First-principles data

KCuO [P63/mmc] was studied in SevenNet-0 (machine-learned potential), where its energy of formation equals -0.6 eV/atom.
AsBiLi6 [P4/mmm] was studied in PBE, where its energy of formation equals -0.6 eV/atom.
GaN8Sc6Y [Pm] was studied in PBE (remark: doubtful: it includes the strain energy of another functional's geometry), where its energy of formation equals -1.6 eV/atom.
CuHfInO6Ti [R3] was studied in SevenNet-l3i5 (machine-learned potential), where its energy of formation equals -2.3 eV/atom.
δ-AuSn [P63/mmc] was studied in PET-OMAD-S (machine-learned potential), where its energy of formation equals -0.2 eV/atom. As measured, AuSn (P63/mmc) has a formation enthalpy of -30.5 kJ/mol (hexagonal, 298 K).
Within MACE-MPA-0+D3(BJ) (machine-learned potential), NbO4Sb [Pnna] is found to have an energy of formation of -2.3 eV/atom.
Hf2RuN3 [I4/mmm] was studied in PBE, where its energy of formation equals -1.1 eV/atom.
Within revTPSS, Ba2Si5Sn3Sr2 [Cm] (remark: doubtful: it includes the strain energy of another functional's geometry) is found to have an energy of formation of -0.4 eV/atom.
Within r2SCAN, lutetium monoselenide [P63/mmc] (remark: doubtful: it includes the strain energy of another functional's geometry) is found to have an energy of formation of -1.8 eV/atom.
BaPbSO6 [F-43m] was studied in PBEsol, where its energy of formation equals -1.2 eV/atom.
Within PBEsol, O8SiSn6 [P63mc] (remark: doubtful: it includes the strain energy of another functional's geometry) is found to have an energy of formation of -1.6 eV/atom.
RuFe [Pm-3m] was studied in WC, where its energy of formation equals 0.2 eV/atom.
Within LDA, NbSTe [P-6m2] (remark: doubtful: it includes the strain energy of another functional's geometry) is found to have an energy of formation of -0.8 eV/atom.
Within PET-OMat-S (machine-learned potential), MoVS2Te2 [P-6m2] (remark: doubtful: it includes the strain energy of another functional's geometry) is found to have an energy of formation of -0.5 eV/atom.
Li4CSe6O [P31m] was studied in MACE-MPA-0 (machine-learned potential) (remark: doubtful: it relaxed to a cell whose proportions differ from the given one's by over 8%), where its energy of formation equals -0.4 eV/atom.
Co2Ge4PdPt [Pm] was studied in r2SCAN (remark: doubtful: it includes the strain energy of another functional's geometry), where its energy of formation equals -0.2 eV/atom.
cementite-type CCr3 was studied in LAK (remark: doubtful: it includes the strain energy of another functional's geometry), where its energy of formation equals 0.4 eV/atom.
Within AM05, LiCa2LaTi4O12 [I4/mmm] (remark: doubtful: it includes the strain energy of another functional's geometry) is found to have an energy of formation of -3.2 eV/atom.
antiperovskite AlCLa3 was studied in PBEsol, where its energy of formation equals -0.2 eV/atom.
Within MACE-MPA-0 (machine-learned potential), As2Cl2PtZr [P2/m] is found to have an energy of formation of -0.5 eV/atom.
Cd3Ga2Zn3 [Amm2] was studied in MACE-MPA-0 (machine-learned potential), where its energy of formation equals 0.1 eV/atom.
Within LDA, CsCl-type MgPd [Pm-3m] is found to have an energy of formation of -0.7 eV/atom.
Within revTPSS, HfN5Ti2V2 [R-3m] (remark: doubtful: it includes the strain energy of another functional's geometry) is found to have an energy of formation of -1.5 eV/atom.
Within MACE-MPA-0 (machine-learned potential), ZrNb2N3 [C2/m] is found to have an energy of formation of -1.2 eV/atom.